First-principles data

Compound & Symmetry & Case & Theory & Remark & Total energy minus that of the R-3 configuration in which 25% of pairs are unlike [meV per atom] \\
\hline
CdSnO3 & R32 & R3 order with 75% unlike pairs & PBEsol & - & 40.60 \\
MgTiO$_{3}$ & R32 & R32 ordered phase, 75% dissimilar pairs & rSCAN & doubtful: it includes the strain energy of another functional's geometry & 52.87 \\
NiGeO3 & R32 & R32 order with 75% unlike pairs & N12 & doubtful: it includes the strain energy of another functional's geometry & 25.05 \\
ZnTiO$_{3}$ & R-3 & R-3 ordered phase, 38% dissimilar pairs & PBEsol & - & 28.86 \\
MgGeO3 & R-3 & R-3 order with 62% unlike pairs & HSE06 & - & 173.8 \\